{"formula": "CH3CHCHC adsorbed on the Al-terminated Ni2Al3(10-11) surface", "xc": "rev-vdW-DF2", "net atoms-in-molecules (AIM) charge of the adsorbate [e]": -2.28, "change in work function due to adsorption of one adsorbate per 1.21 nm² [eV]": -0.13, "highest harmonic vibrational frequency of the adsorbate [cm-1]": 3008}
{"formula": "atomic I adsorbed on Si-terminated C54-TiSi2(111) precovered with 3.7 N(CH3)2 per nm²", "case": "1.36 nm² cell", "xc": "rev-vdW-DF2", "net atoms-in-molecules (AIM) charge of the adsorbate [e]": -0.48, "adsorbate-induced work function change [eV]": 0.32, "highest harmonic vibrational frequency of the adsorbate [cm-1]": 88}
{"formula": "NO adsorbed on the (110) face of molybdenum already covered with 2.3 cyclopentadienyl ligands per square nanometer", "case": "1.75 nm² cell", "xc": "rev-vdW-DF2", "net atoms-in-molecules (AIM) charge of the adsorbate [e]": -1.44, "adsorbate-induced work function change [eV]": 0.20, "highest harmonic vibrational frequency of the adsorbate [cm-1]": 726}
{"formula": "WOF3 on Si-terminated tetragonal WSi2(112) in the presence of preadsorbed oxygen (12.9 × 10¹⁴ atoms/cm²)", "case": "1.24 nm² cell", "xc": "rev-vdW-DF2", "remark": "the surface itself rearranges; the layer rearranges into a higher form than its reference, and a lower one may exist; may include a further rebuilding of the surface", "net atoms-in-molecules (AIM) charge of the adsorbate [e]": -2.53, "adsorbate-induced work function change [eV]": 0.31, "highest harmonic vibrational frequency of the adsorbate [cm-1]": 724}
{"formula": "CH3O adsorbed on Ru(0001) precovered with 2.9 PF3 per nm²", "case": "1.02 nm² cell", "xc": "rev-vdW-DF2", "net atoms-in-molecules (AIM) charge of the adsorbate [e]": -0.43, "adsorbate-induced work function change [eV]": -0.39, "highest harmonic vibrational frequency of the adsorbate [cm-1]": 3031}
{"formula": "Al(CH3CH(CH2)CH3)Cp adsorbed on Al/Ru-terminated RuAl(110)", "xc": "rev-vdW-DF2", "remark": "an adsorbate's ring lies on the surface, and has nearly left its metal; some starts fell apart, so it may be short-lived", "net atoms-in-molecules (AIM) charge of the adsorbate [e]": 0.09, "change in work function due to adsorption of one adsorbate per 1.77 nm² [eV]": -0.42, "highest harmonic vibrational frequency of the adsorbate [cm-1]": 3082}
{"formula": "HBr on alpha-cristobalite SiO2(101) bearing 4.9 surface NH2 groups per nm²", "case": "coverage 0.61 per nm², intact", "xc": "r²SCAN+rVV10", "remark": "the surface is metastable, as it has a lower form; at best metastable, as a reacted form is lower in r2SCAN+rVV10", "net QTAIM charge of the adsorbate [e]": -0.02, "vacuum level shift ΔE_vac due to adsorption [eV]": 0.27}
{"formula": "Cp adsorbed on Ir(211) precovered with 5.5 O per nm²", "case": "1.09 nm² cell", "xc": "rev-vdW-DF2", "net atoms-in-molecules (AIM) charge of the adsorbate [e]": 0.11, "adsorbate-induced work function change [eV]": -0.97, "highest harmonic vibrational frequency of the adsorbate [cm-1]": 3125}
{"formula": "SiHI2 adsorbed on the Si-terminated NbSi2(10-12) surface pre-covered by 16.3 F nm⁻²", "case": "1.53 nm² cell", "xc": "rev-vdW-DF2", "remark": "the surface itself rearranges; the layer rearranges into a lower form than its reference; the layer has a lower arrangement that the search missed; may include a further rebuilding of the surface", "net atoms-in-molecules (AIM) charge of the adsorbate [e]": 0.25, "adsorbate-induced work function change [eV]": -0.30, "highest harmonic vibrational frequency of the adsorbate [cm-1]": 2211}
{"formula": "EtSH adsorbed on Pt(111), with a quarter layer of O in fcc hollows (2×2)", "case": "coverage 0.94 per nm², intact", "xc": "r²SCAN+rVV10", "net QTAIM charge of the adsorbate [e]": 0.35, "work function shift upon adsorption [eV]": -1.16}
{"formula": "ZrHCpCl2 adsorbed on Al-terminated D023-ZrAl3(110)", "xc": "rev-vdW-DF2", "net atoms-in-molecules (AIM) charge of the adsorbate [e]": -1.11, "change in work function due to adsorption of one adsorbate per 1.47 nm² [eV]": -0.14, "highest harmonic vibrational frequency of the adsorbate [cm-1]": 3166}
{"formula": "SiH2 on the Ni-terminated (100) surface of δ-Ni2Si (axes b < a < c) bearing 2.9 PF3 species per nm²", "case": "1.05 nm² cell", "xc": "rev-vdW-DF2", "remark": "the layer rearranges into a higher form than its reference, and a lower one may exist", "net atoms-in-molecules (AIM) charge of the adsorbate [e]": 0.24, "adsorbate-induced work function change [eV]": -0.08, "highest harmonic vibrational frequency of the adsorbate [cm-1]": 2100}
{"formula": "cyclo-[C(CH2CH3)CH2CH2CH2CH2] on Al-terminated NiAl(100)", "xc": "rev-vdW-DF2", "net atoms-in-molecules (AIM) charge of the adsorbate [e]": -0.84, "change in work function due to adsorption of one adsorbate per 1.0 nm² [eV]": -0.45, "highest harmonic vibrational frequency of the adsorbate [cm-1]": 3002}